DFT results

a-InGaZnO (In:Ga:Zn = 2:1:1), In atom (neighbours O at 2.18, 2.21, 2.27, 2.32, 2.34 and 2.45 Å; nearest metal Zn at 3.03 Å; 4.38 Å from the defect) at an O vacancy (charge +1; the missing O was bonded to 1 In and 2 Ga; nearest metals Ga at 1.8 Å, In at 2.0 Å, Ga at 2.2 Å, Zn at 3.4 Å and In at 3.6 Å); r2SCAN (remark: a learned potential made the glass; this form is never the stable one in HSE06); local s spin magnetization inside the PAW sphere: 0.004 electrons; spin-up minus spin-down p occupancy of the atom's PAW sphere: 0.001 electrons; d-projected spin population within the atomic PAW sphere: 0.000 electrons